DFT results

With rev-vdW-DF2, we obtain for Ca substituting for Mg in MgNiAu6 (P4/mmm) (1 in 4) a DOS within ~0.4 eV of EF of 0.515 states/eV per atom. Calculations on Mg-site Mn (next to 3 Al, 3 Ir, 4 Mg and 1 Pt) in Al₂IrMg₄Pt (P6̄m2) (substitution level 1/16) with r2SCAN meta-GGA yield a DOS within ~0.4 eV of EF of 0.418 states/eV per atom, a DOS spin polarization near EF of 2.44 %, a net spin magnetisation per cell of 3.579 μ_B and a maximum spin magnetic moment on a single atom of 4.117 μ_B. With SG4, we obtain for Au-site Cd in AuPt₃ (C2/m) (substitution level 1/9) a DOS within ~0.4 eV of EF of 1.133 states/eV per atom. Calculations on Hf-site Zr in AlHfInTi (P4mm) (substitution level 1/8) with HSE06 hybrid DFT yield a DOS within ~0.4 eV of EF of 0.533 states/eV per atom. With r2SCAN meta-GGA, we obtain for a neutral Ni vacancy in CaF2-type nickel disilicide (24-atom supercell) a DOS within ~0.4 eV of EF of 0.252 states/eV per atom. Calculations on a neutral Sc vacancy in FeRh₃Sc₄ (I4/mmm) (32-atom supercell) with r2SCAN meta-GGA (remark: doubtful: the cells may be in different spin or electronic states, so their differences needn't come from the stated change) yield a DOS within ~0.4 eV of EF of 0.516 states/eV per atom, a DOS spin polarization near EF of -27.38 %, a net spin magnetisation per cell of 5.733 μ_B and a maximum spin magnetic moment on a single atom of 2.354 μ_B. With r2SCAN+SOC, we obtain for Pt-site Cd (site 2 of 2) in D024 Pt₃Ti (P6₃/mmc) (doped with 2.78% cadmium) a DOS within ~0.4 eV of EF of 0.539 states/eV per atom. With r2SCAN+SOC, we obtain for Zr substituting for Ca in BaCaAu2 (P4/mmm) (1 in 8) a DOS within ~0.4 eV of EF of 0.659 states/eV per atom. Calculations on Ag-site In in AgBa₄Rh₂ (I4̄2d) (substitution level 1/4) with r2SCAN+SOC yield a DOS within ~0.4 eV of EF of 0.487 states/eV per atom. Calculations on neutral Pt on the As site in AsCaPt (P6̄m2) (24-atom supercell) with sX-LDA yield a DOS within ~0.4 eV of EF of 0.337 states/eV per atom. Calculations on a neutral Fe vacancy in CFTS (P4̄2m) (32-atom supercell) with optPBE-vdW yield a DOS within ~0.4 eV of EF of 0.478 states/eV per atom, a DOS spin polarization near EF of -11.83 %, a net spin magnetisation per cell of 4.463 μ_B and a maximum spin magnetic moment on a single atom of 3.106 μ_B. With r2SCAN meta-GGA, we obtain for BiFe₂O₆Sc (R3) a DOS within ~0.4 eV of EF of 0.034 states/eV per atom, a DOS spin polarization near EF of -45.29 % and a maximum spin magnetic moment on a single atom of 3.880 μ_B.